crystal & space group & system & theory & remark & result \\
\hline
Mg4Ag2Cu & R-3m & Al substituting for Mg (11-fold site), 1 in 16 & DFT-r2SCAN & - & energy of substitution -0.02 eV \\
(100)-oriented tetragonal FeScC2 surface & P4/nmm, no. 129 & 5.0 Å film & DFT-r2SCAN & - & vacuum work function 3.79 eV \\
(11-20)-oriented rhombohedral ScO surface & R-3m, no. 166 & 6.6 Å film & r2SCAN+D3(BJ)-ATM & - & surface energy 1.30 J m⁻² \\
tetragonal InRh4Sr2As3 & P-4m2, no. 115 & - & r2SCAN+D3(BJ) & - & N(E) within ~0.4 eV of E_F 0.545 states/eV per atom \\
gamma AlTi & - & Sn on the Ti site (Sn_{Ti}), 1 in 16 & DFT-HSE06 & - & N(E) within ~0.4 eV of E_F 0.539 states/eV per atom \\
Fe2Mo & P63/mmc & - & DFT-r2SCAN & doubtful & cell volume per atom 13.0 Å³/atom \\
monoclinic Sn3Ag8 & C2/m, no. 12 & Ga on the Sn site (Ga_{Sn}) (next to 11 Ag and 1 Sn), 1 in 9 & DFT-r2SCAN & - & a-axis length 9.428 Å; length of lattice vector b 4.210 Å; c-axis length 10.81 Å; average nearest-neighbor distance at the 12-coordinate dopant site 2.948 Å; relative change in volume per atom -1.275 % \\
trigonal VTaN & P3m1, no. 156 & Nb on the Ta site (Nb_{Ta}), 1 in 9 & DFT-r2SCAN & - & a-axis length 2.992 Å; c-axis length 4.639 Å; average nearest-neighbor distance at the 3-coordinate dopant site 2.167 Å; relative change in volume per atom 0.131 % \\
hexagonal PdSrP & P-6m2, no. 187 & - & BLYP & doubtful: it includes the strain energy of another functional's geometry & enthalpy of formation -1.08 eV atom⁻¹ \\
hexagonal Ni12Sc2P7 & P-6, no. 174 & neutral P vacancy (V_{P}) (3-fold site), 42-atom cell & DFT-HSE06 & - & N(E) within ~0.4 eV of E_F 0.389 states/eV per atom \\
AlTaNbW5 & Pm & - & DFT-r2SCAN & - & bulk modulus B 254 GPa \\
orthorhombic Ga5InP2As4 & Pmm2, no. 25 & Hg on the Ga site (Hg_{Ga}) (site 1 of 5), 1 in 10 & DFT-HSE06 & doubtful: it includes the strain energy of another functional's geometry & energy of substitution 2.07 eV \\
monoclinic Al3Ga4N7 & Cm, no. 8 & neutral Ga vacancy (V_{Ga}) (site 4 of 4), 28-atom cell & TASK & - & net spin magnetisation per cell 3 μ_B; largest atomic spin magnetic moment 0.553 μ_B \\
monoclinic Ti2NbTe6 & C2/m, no. 12 & - & r2SCAN+rVV10 & - & cell volume per atom 28.0 Å³/atom \\
RuFeIrSi & F-43m & (110) surface, 8.3 Å film & DFT-PBEsol & - & vacuum work function 5.03 eV \\
rock-salt LaS & Fm-3m, no. 225 & neutral La vacancy (V_{La}), 32-atom cell, S-rich & PET-MAD-S 1.6 (machine-learned potential) & - & formation energy -2.37 eV \\
orthorhombic Ni3PtSr2Ge4 & C222, no. 21 & Zn on the Ni site (Zn_{Ni}) (4-fold site), 1 in 9 & DFT-r2SCAN & - & a-axis length 5.966 Å; length of lattice vector b 6.002 Å; c-axis length 10.01 Å; average nearest-neighbor distance at the 4-coordinate dopant site 2.606 Å; relative change in volume per atom 1.039 % \\
(100)-oriented tetragonal NiPt4Co4 surface & I4/mmm, no. 139 & 7.9 Å film & DFT-PBEsol & - & net spin moment 1.09 Bohr magnetons per atom \\
(100)-oriented tetragonal FeMnCaGe2 surface & I-4m2, no. 119 & 7.7 Å film & DFT-HSE06 & - & net spin moment 1.17 Bohr magnetons per atom \\
InTi2Hf3 & - & (010)-cut slab, about 13 Å thick ({110} on the underlying tetragonal axes), with Mn for the outermost Ti & DFT-PBEsol & - & N(E) within ~0.2 eV of E_F 1.308 states/eV per atom; spin polarization near the Fermi level -19.78 %; largest atomic spin magnetic moment 3.288 μ_B \\
BiSF & Pnma & sheet, 2 layers & r2SCAN+D3(BJ) & - & calculated band gap 2.39 eV \\
tetragonal AlAg4Sc5 & P4/mmm, no. 123 & neutral Sc on the Ag site (Sc_{Ag}) (14-fold site), 40-atom cell, from the pure elements & DFT-PBEsol & - & formation energy 1.26 eV \\
monoclinic Al2GaSc3N6 & Pm, no. 6 & neutral N vacancy (V_{N}) (site 6 of 6), 24-atom cell, from the pure elements & DFT-PBEsol & - & formation energy 3.43 eV \\
(100)-oriented tetragonal Zn2Pd2Ca surface & I4/mmm, no. 139 & 4.1 Å film & r2SCAN+D3(BJ)-ATM & doubtful: it includes the strain energy of another functional's geometry & surface energy 1.21 J m⁻² \\
tetragonal AlWBa2O6 & I4/mmm, no. 139 & - & DFT-r2SCAN & - & N(E) within ~0.4 eV of E_F 0.461 states/eV per atom \\
Sc2Pd4ZnIn & R-3m & - & PET-OMAD-S (machine-learned potential) & - & C44 22.23 GPa; Poisson's ratio (Hill) 0.400; longitudinal wave velocity of the polycrystalline aggregate 4.296 km s⁻¹; shear sound speed (polycrystalline) 1.755 km s⁻¹; Debye temperature from elastic wave velocities 233.6 K \\
cubic Mo15Nb & Pm-3m, no. 221 & - & rMS-RPBEl & - & N(E) within ~0.4 eV of E_F 0.583 states/eV per atom \\
Pd4Cu5 & Immm & - & TASK & - & N(E) within ~0.2 eV of E_F 0.390 states/eV per atom \\
monoclinic Al3Ga2BAs6 & Pm, no. 6 & neutral Al vacancy (V_{Al}) (site 2 of 3), 24-atom cell, from the pure elements & MS-PBEl & doubtful: it includes the strain energy of another functional's geometry & formation energy 3.45 eV \\
(001)-oriented tetragonal CdAs2 surface & P4_12_12, no. 92 & 20.6 Å film & DFT-PBEsol & - & calculated minimum direct band gap 0.997 eV \\
(11-20)-oriented rhombohedral InNi2Y surface & R-3m, no. 166 & 8.8 Å film & HLE17 & - & N(E) within ~0.2 eV of E_F 0.754 states/eV per atom \\
(0001)-oriented hexagonal Zn3Ti surface & P6_3/mmc, no. 194 & 4.3 Å film & DFT (LDA) & - & vacuum work function 4.67 eV \\